First-principles data

When Pb at the Ga position (Pb_Ga) in Al2GaPt4Y in R-3m (1 in 4) is calculated with SevenNet-0 (machine-learned potential), the energy of substitution is 2.32 eV.
We ran r²SCAN on Cd at the Ga position (Cd_Ga) (site 2 of 2) in ordered Ga0.75Al0.25Sb in I222 (1 in 9) and found that its unit cell dimension a is 3.158 Å, its cell parameter along the b axis is 7.737 Å, its cell length c is 15.50 Å, its average of the 6 shortest interatomic distances from the doping site is 3.074 Å and its relative change in volume per atom is 0.931 %.